First-principles data

According to r2SCAN, PtRuCrMo (space group Pmmm) has a stiffness matrix element C$_{44}$ of 178 GPa, a stiffness matrix element C$_{55}$ of 193 GPa and a stiffness matrix element C$_{66}$ of 153 GPa.
According to r2SCAN, ZnRhSrGe$_2$ (space group I$\bar{4}$m2) has a real dielectric function ε$_1$(633 nm) of 4.5 and an imaginary relative permittivity (2nk) at 633 nm of 8.2.